DFT results

crystal	space group	method	E_form [eV per atom]
CoMo2Rh	P4/mmm, #123	HSE06	0.1